First-principles data

Calculations on the (1 0 -1) surface of monoclinic In2HgSe3 in C2/m, No. 12 with r2SCAN+rVV10 yield a surface energy of 0.22 J/m².